Simulation summary

crystal, space group, case, theory, remark, result
EuGe2-type CaSi2, P-3m1, "neutral Si vacancy, 27-atom cell, Ca-rich", DFT (r2SCAN), doubtful: it includes the strain energy of another functional's geometry, formation energy 0.60 eV
molybdomenite (PbSeO₃), -, "(001) slab, film 12.8 angstroms in thickness", DFT-LDA, doubtful: it includes the strain energy of another functional's geometry, surface energy 0.25 J/m2
ordered PbSe₀.₇₅S₀.₂₅, "Pm3̄m, #221", -, SevenNet-0 (machine-learned potential), -, highest zone-centre vibration of the computed cell 58.83 cm⁻¹
Sn2GeSeTe2, P21/m, "(010) surface, 8.7 Å film", HSE06@PBE, -, calculated smallest direct gap 1.080 eV